{"compound": "ferroelectric orthorhombic hafnium dioxide", "system": "P(O) defect, lattice site of multiplicity 4 and Wyckoff letter a, bonded to 3 Hf and 1 O, bond lengths averaging 2.21 Å", "method": "r2SCAN with HSE06 band edges", "remark": "an unsure finite-size correction; the host's gap may be too narrow; this method missed its lab check", "ε(+7/+3) − E_v [eV]": 2.40, "E_c − ε(+7/+3) [eV]": 3.69}